Simulation summary

According to r2SCAN, a KBaBiUO7(11-1) slab [P21/m, monoclinic] (remark: may be polar) has a specific surface energy of 0.72 J m⁻².
At the MPB, on r²SCAN with the gap of HSE06 level, OsBeSi [Fdd2, orthorhombic] shows a minimum pitch between two waveguides at 1550 nm of 786 nm.
At the r2SCAN level, BaSnGe [P212121, orthorhombic] shows a magnetization M of 0.00 μB/atom.
According to r2SCAN, ReRu3Si4 [Im-3m] has a calculated energy gap of 0.00 eV.
According to r2SCAN, TlGa4Al3I16 [P1, triclinic] has a magnetization M of 0.00 μB/atom.
According to r²SCANh, Sr2Ga2O5 [Pbca, orthorhombic] has a calculated energy gap of 4.66 eV.
According to HSE06, MgGa6Al5Nb3O24 [Cm, monoclinic] has a calculated direct band gap of 2.10 eV.
At the r2SCAN level, YTa2NbO6 [Ama2] shows an incompressibility of 177 GPa.